## MoO(OH)F2 adsorbed on Mo(110)
optB88-vdW//rev-vdW-DF2 results
remark: the same calculation in rev-vdW-DF2 missed its lab check
formation energy referenced to solid Mo and gas-phase HF, H2O and H2: -4.57 eV

## gaseous SeS2⁻, doublet, anion of: selenium disulfide
ωB97X-D3(BJ) results
harmonic vibrational frequency of mode 1 of 3 (ascending order): 187 cm⁻¹
harmonic vibrational frequency of mode 2 of 3 (ascending order): 485 cm⁻¹
harmonic vibrational frequency of mode 3 of 3 (ascending order): 486 cm⁻¹

## amorphous indium gallium zinc oxide with an atomic ratio of In:Ga:Zn = 3:1:2, O atom (neighbours Ga at 1.87 Å (which has 3 O), In at 2.06 Å (5 O), In at 2.15 Å (6 O); 3.54 Å from the defect) at an O vacancy holding one H (charge -1; as H on metal; the missing O was bonded to 2 In, 1 Ga and 1 Zn; nearest metals Ga at 1.9 Å, Zn at 1.9 Å, In at 2.1 Å, In at 2.3 Å and In at 3.7 Å)
LAK ΔSCF on r2SCAN geometries results
remark: not checked against measurements; a learned potential made the glass; metals trap two of the electrons, and in HSE06 such forms are almost never as stable as charge +1; without the cell's charged background, about 0.2 eV higher per unit of positive charge
O 1s core-level binding energy shift relative to the O average in the defect-free film: -0.14 eV

## reaction W(cyclo[CCHCHCHCHCH])(C6H6)* → W(C6H6)* + cyclo[CCHCHCHCHCH]* on Si-terminated tetragonal WSi2(112)
RPBE//rev-vdW-DF2 results
remark: this method puts whole depositions too far uphill
energy of reaction with all species adsorbed separately: -2.04 eV

## pair of neutral Cl and Os atoms in vacuum, zero of energy at infinitely separated atoms, lowest electronic state obtained
scalar-relativistic ωB97M-V results
remark: not checked against measurements; lacks spin-orbit coupling, which matters here
interaction potential at an internuclear distance of 1.6 Å: 4.632 eV
interaction potential at an internuclear distance of 1.8 Å: -1.049 eV
interaction potential at an internuclear distance of 2 Å: -2.970 eV

## nickel monosilicide (Pnma, #62), titanium substitutional on nickel (Ti_Ni)
DFT-r2SCAN results
remark: not checked against measurements
solution energy of Ti relative to bulk Ti and bulk Ni: 1.36 eV

## gas-phase reaction GeH3(NHtBu) → GeH2 + tBuNH2
transition-state theory on PBE0-D3(BJ) results
remark: not checked against measurements
log10 k∞ (s⁻¹) at 200 °C: -10.5
log10 k∞ (s⁻¹) at 300 °C: -6.3
log10 k∞ (s⁻¹) at 400 °C: -3.4

## Al(CH3CH(CH2)CH3)3Cl* + Rh(PF3)2* → Al(CH3CH(CH2)CH3)2Cl* + Rh(CH3CH(CH2)CH3)(PF3)2* on the Al/Rh-terminated RhAl(110) surface
optB88-vdW//rev-vdW-DF2 results
remark: the same calculation in rev-vdW-DF2 missed its lab check
reaction barrier referenced to the separately adsorbed reactants: 1.03 eV

## gas-phase dissociation Mg(iPr)Cl → MgCl + iPr
CCSD(T)//ωB97X-D3(BJ) results
remark: not checked against measurements
bond dissociation energy at 0 K: 2.24 eV

## dissociative ionization of gas-phase RuF3(NH2) by electron impact to give RuF2(NH2)⁺ + F + 2e⁻
ωB97M-V//ωB97X-D3(BJ) results
remark: not checked against measurements; a ground state's spin is unsure
thermochemical reaction threshold ΔE(0 K): 12.29 eV

## a free-standing (101) film of 6 cation layers cut from rutile (P42/mnm) SnO2, with 1 × (O replaced by NH) on each face per 27 Å² cell
r2SCAN+rVV10 results
remark: not checked against measurements; sensitive to the arrangement of H; the k-mesh can miss a band edge
bulk-referenced electron affinity (average of the two surfaces): 5.03 eV

## gallium nitride, complex of a missing nitrogen atom and an iron substitutional on gallium (v_N–Fe_Ga), charge +1, spin 5/2, about Cs symmetry, nucleus: N with 1 Fe at 1.94 Å and 3 Ga at 1.95 to 1.96 Å, 1.94 Å from the atom with the most spin
DFT-HSE06 results
p-projected spin magnetization within the atom's PAW sphere: 0.106 electrons

## Σ75 (7-51)[11-2] symmetric tilt grain boundary in rock-salt HfN
RPBE results
remark: not checked against measurements
interfacial work of separation: 2.38 J/m²

## anatase TiO2 with 1 B for Ti and 1 F for O in 8 formula units, lowest arrangement found, stress-free, space group P1, the ideal anatase cell's axes a ≤ b
DFT (LDA) results
remark: the same calculation in PBEsol on the r2SCAN+rVV10 structure missed its lab check
high-frequency dielectric constant along a: 6.02
ε∞ (E ∥ b): 5.66
high-frequency dielectric constant along c: 5.76

## Co solute at the (10-13)[1-210] STGB in hcp Ru, substituted for Ru, areal solute concentration 2.25 atoms/nm²
r2SCAN + Landauer transport results
remark: this method missed its lab check on pure metals' clean boundaries; the functionals differ widely on the added resistance; what a magnetic solute adds depends strongly on the functional; the functionals differ on the solute's moment; may not be converged
solute contribution to the specific grain boundary resistance: 0.039 fΩ m²
area-normalized resistance: 0.357 fΩ m²
electron reflection coefficient R (mean): 38.6 %
specific Landauer conductance (per unit area): 1.080 ×10¹⁵ S/m²

## Sc/V co-doped tetragonal ZrO2 (P42/nmc) with 3.12% Sc and 3.12% V on the cation sites, fully relaxed Zr30ScVO64 supercell, one special quasi-random structure
DFT (LDA) results
remark: not checked against measurements
short lattice constant of the pseudocubic cell: 5.033 Å
second-longest pseudocubic lattice parameter: 5.033 Å
longest pseudocubic lattice constant: 5.092 Å

## subsurface interstitial O under the Si-terminated C54-TiSi2(111) surface, axes a < b < c, the most weakly bound atom of an adsorbed layer of 10.3 O atoms/nm² (7 per cell), with the others left on the surface, most stable site 2.15 to 4.3 Å deep
rev-vdW-DF2 results
remark: this method missed its lab check on pure metals; the clean surface is partly reconstructed; reference state: metastable, as a structure with one of the layer's atoms under the surface lies lower
ΔE relative to on-surface O: 2.19 eV

## Cl-covered W(110) at a coverage of 4.7 Cl atoms/nm², starting from the clean surface, removal of one surface atom as W(g), A = 0.85 nm² per surface cell
rev-vdW-DF2//r2SCAN+rVV10 results
remark: not checked against measurements; an upper bound
E_removal (easiest site found, any ligands from the surface): 9.70 eV

## gaseous NbI4, name: niobium tetraiodide
ωB97M-V without VV10//ωB97X-D3(BJ) results
remark: not checked against measurements
mean static electronic polarisability: 28.7 Å3

## gas-phase reaction HfCpCl3 + Si(OH)(OSiH3)3 → Hf(OSi(OSiH3)3)Cl3 + CpH, second reactant: a molecular model of a lone silanol; surface modeled: silica
transition-state theory with Eckart tunneling on PBE0-D3(BJ)//ωB97X-D3(BJ) results
remark: not checked against measurements; another of the model's groups binds in the highest saddle, which may lie too low
log10 k_HPL at 100 °C (k in cm³/molecule/s): -24.5
log10 k_HPL at 200 °C (k in cm³/molecule/s): -23.3
log10 k_HPL at 300 °C (k in cm³/molecule/s): -22.5
log10 k_HPL at 400 °C (k in cm³/molecule/s): -21.8

## thermal ALD of Rh on Rh(211) from Rh(C2H4)2Cp, then N2H4, doses: 10 Pa for 2 s then 100 Pa for 10 s, with 5 s purges
a mean-field microkinetic model on rev-vdW-DF2 (worse than guessing on published processes) results
remark: this model missed its lab check; every site acts as a step edge in the model; the precursor already loosens a ligand as it lands; the model has no sink for the precursor's carbon, so any that stays limits growth; self-limited growth, with solid C favoured
net Rh deposition per ALD cycle at 300 °C: 1.7 atoms/nm²

## Pca2₁ ZrO2 with Y on 6.25% and Nb on 6.25% of the cation sites, biaxially strained (-2%) (001) film, single Zr28Y2Nb2O64 SQS, coherent polarization reversal by exchange of the polar and nonpolar spacer layers
r2SCAN+rVV10 results
V/N_cation at the transition state: 33.16 Å3
calculated band gap (at the transition state): 3.58 eV

## Mg substituting for Al at the (112)[1-10] symmetric tilt grain boundary in θ-CuAl2, substituting for Al 0.9 Å from the boundary plane, one solute atom per 0.83 nm²
DFT-r2SCAN results
remark: not checked against measurements
energy of the segregated solute minus that of the solute on a substitutional site in bulk CuAl2: -0.37 eV

## amorphous indium gallium zinc oxide with an atomic ratio of In:Ga:Zn = 5:1:3, In atom (bonded to 5 O; 3.86 Å from the defect) at an O vacancy holding one H (charge -1; as H on metal; the missing O was bonded to 1 Ga and 2 Zn; nearest metals Zn at 2.0 Å, Zn at 2.0 Å, Ga at 2.1 Å, In at 2.6 Å and Ga at 3.3 Å)
LAK on r2SCAN geometries results
remark: such values missed their lab check, which had only other elements; a learned potential made the glass; metals trap two of the electrons, and in HSE06 such forms are almost never as stable as charge +1
C_Q(¹¹⁵In): -155 MHz